Computed values

LaPd2Cu (Cmcm) was studied in DFT-PBE, where its net magnetization equals 0.00 μB/atom.

CsYMo2O8 (P-3m1) was studied in DFT-r2SCAN, where its net magnetization equals 0.00 μB/atom.

Within DFT-r2SCAN, Ni2MnAl (Fm-3m) is found to have a net magnetization of 1.20 μB/atom.

Mg4TlSbAs2 (P4/mmm) was studied in DFT-r2SCAN, where its net magnetization equals 0.00 μB/atom.

LiBeBO3 (P-1) was studied in DFT-PBE, where its net magnetization equals 0.00 μB/atom.

zircon (ZrSiO4) was studied in DFT-PBE, where its net magnetization equals 0.00 μB/atom.

Within DFT-r2SCAN, VRh2Pd2 (Cmmm) is found to have a net magnetization of 0.00 μB/atom.

Y2Pt3Si (P-1) was studied in DFT-r2SCAN, where its net magnetization equals 0.00 μB/atom.